Computed values

We ran HSE06 on Ag2CuAuGa8 in I4/mmm and found that its formation enthalpy is 0.0 eV/atom.

When AlLiS2 in P3m1 is calculated with PBEsol, the formation enthalpy is -1.3 eV/atom.

We ran PET-OMAD-S (machine-learned potential) on Ca3Si5 in P-62m and found that its formation enthalpy is -0.5 eV/atom.

When Ga3InAs3N in Pm is calculated with LDA (remark: doubtful: it includes the strain energy of another functional's geometry), the formation enthalpy is -0.3 eV/atom.